DFT results

ZnNi(CN)4 [I-4m2] was studied in DFT-PBE, where its atomic volume equals 24 Å3/atom. Within PBEsol, quasi-harmonic to first order, full-Heusler LuNi2Sn is found to have a direction-averaged linear CTE at 300 K from PBEsol of 15.3 10⁻⁶/K, a mean linear CTE (300–1000 K, PBEsol) of 15.7 10⁻⁶/K, a mode-averaged Grüneisen parameter at 300 K calculated with the PBEsol functional of 2.34 and an αV BT (300 K, PBEsol) of 6.07 MPa/K. Within DFT-r2SCAN, RbNbO2Cl2 [Amm2] is found to have a magnetic moment per atom of 0.0 μB/atom. YbB2 [P6/mmm] was studied in DFT-PBEsol, where its ΔE(f → empty bands) in the Hubbard-I limit equals 4.4 eV. Within DFT-r2SCAN, LaIn2Sn [P4/mmm] is found to have a mass per unit volume of 7.40 g/cc, a formation energy with respect to competing phases of -10 meV atom⁻¹ and a density of states at the Fermi level of 0.53 per eV per atom. KCuS [Pnma] was studied in r2SCAN+rVV10 with independent particles and HSE06's gap, at long wavelengths, where its static birefringence Δn (IPA) equals 0.328 and its independent-particle refractive index in the long-wavelength limit equals 1.94. TaTc3 [Fm-3m] was studied in DFT-r2SCAN, where its theoretical band gap Eg equals 0.0 eV. Within DFT-r2SCAN, Y2CF [P-3m1] is found to have a magnetic moment per atom of 0.0 μB/atom.